Simulation summary

Q: What does r2SCAN+rVV10 give for the reaction Mo(PhEt)2 → C16H19Mo* + H* (by C-H scission, on the surface's metal atoms; Mo(PhEt)2 = bis(ethylbenzene)molybdenum) at a full inhibitor layer of butanal (bound by butanal → C4H7O* + ½ H2; 5.6 per nm²), less one molecule per cell, on bare TiN(100) (1.78 nm² cell) (remark: not checked against measurements; from a constrained structure, not a true saddle)?
A: The transition-state energy (relative to the separated reactants) is 1.58 eV.

Q: What does transition-state theory on r2SCAN+rVV10 give for bis(cyclopentadienyl)ruthenium adsorbed on α-cristobalite SiO$_2$(101) (Si-H coverage 4.9 nm⁻²) (in-plane cell area 1.63 nm²) (remark: not checked against measurements)?
A: The Arrhenius activation energy of molecular desorption (250 °C) is 0.37 eV, the log10 of the prefactor of molecular desorption in s⁻¹ (250 °C) is 16.3, the log10 of the rate constant of molecular desorption in s⁻¹ (150 °C) is 11.9 and the log10 of the rate constant of molecular desorption in s⁻¹ (250 °C) is 12.7.

Q: What does transition-state theory on optB88-vdW//r2SCAN+rVV10 give for HfCl4 adsorbed on a full inhibitor layer of pinacolborane (bound by HBpin + H* → BC6H12O2* + H2; 3.3 per nm²), less one molecule per cell, on amorphous HfO$_2$ surface bearing 6.7 OH groups per nm² (cell footprint 1.19 nm², gas pressure set to 10 Pa) (remark: not checked against measurements; it binds more strongly between the inhibitors; one patch of a glass that a learned potential made; with estimated vibrations)?
A: The log10 of the equilibrium fractional coverage by the intact molecule, ignoring reactions (250 °C) is -5.8.

Task: estimate the transition-state theory on rev-vdW-DF2//r2SCAN+rVV10 result for the reaction [C6H5N]H* + MoO2(acac)2 → [C6H5N]MoO2(acac)* + Hacac (MoO2(acac)2 = bis(acetylacetonato)dioxomolybdenum) at a full inhibitor layer of aniline (bound by aniline + OH* → C6H6N* + H2O; 4.5 per nm²), less one molecule per cell, on amorphous Al$_2$O$_3$ surface bearing 7.2 OH groups per nm² (cell footprint 1.11 nm², gas pressure set to 10 Pa) (remark: not checked against measurements; one patch of a glass that a learned potential made; the slab has a lower form; with estimated vibrations).
Answer: log10 of the reverse rate constant in s⁻¹ (250 °C) -0.8 and log10 of the reaction probability per collision (250 °C) -17.6

Task: estimate the transition-state theory on rev-vdW-DF2//r2SCAN+rVV10 result for the reaction C6H5S* + H2O → PhSH + OH* at a full inhibitor layer of benzenethiol (bound by PhSH → C6H5S* + ½ H2; 5.4 per nm²) on clean Cu(111) surface (cell footprint 1.48 nm², gas pressure set to 10 Pa) (remark: r2SCAN+rVV10 missed its lab check on layers' densities and losses; includes a rearrangement of the surface; the loss may only thin the layer).
Answer: log10 of the net rate per site in s⁻¹, ignoring competing reactions (150 °C) -6.8, log10 of the net rate per site in s⁻¹, ignoring competing reactions (250 °C) -5.2, log10 of the net rate per site in s⁻¹, ignoring competing reactions (350 °C) -4.1 and log10 of the net rate per site in s⁻¹, ignoring competing reactions (450 °C) -3.3

Q: What does r2SCAN+rVV10 give for MoF6 adsorbed on W(110)-(2×1)-O (0.5 ML, threefold hollow sites) (in-plane cell area 1.13 nm²) (remark: includes a rearrangement of the surface)?
A: The shortest distance from the molecule's Mo to the surface's W is 3.08 Å.

Q: What does rev-vdW-DF2//r2SCAN+rVV10 give for the reaction C2H3O2* + H2 → AcOH + H* at a full inhibitor layer of acetic acid (bound by AcOH → C2H3O2* + ½ H2; 5.2 per nm²) on bare cubic-phase TaN(100) with a distortion (in-plane cell area 1.54 nm²) (remark: r2SCAN+rVV10 missed its lab check on layers' densities and losses; the ideal slab's distortion is peculiar to this cell)?
A: The reaction energy (from the separated reactants to the adsorbed products) is 0.93 eV.

Task: estimate the r2SCAN+rVV10 result for the reaction Al(iBu)3 → C12H26Al* + H* (by C-H scission; Al(iBu)3 = triisobutylaluminium) at a full inhibitor layer of butanethiol (bound by BuSH → C4H9S* + ½ H2; 5.7 per nm²), less one molecule per cell, on bare Ru(0001) (1.57 nm² cell) (remark: an unconfirmed saddle).
Answer: Bader charge of the reacting Ru atom at the transition state 0.11 e, Bader charge of the reacting C atom at the transition state -0.19 e and Bader charge of the reacting H atom at the transition state -0.06 e

Task: estimate the r2SCAN+rVV10 result for bare β-Mo2N(001) (1.44 nm² cell) (remark: r2SCAN+rVV10's magnetism here may be an artefact; the slab has a lower form).
Answer: work function 3.79 eV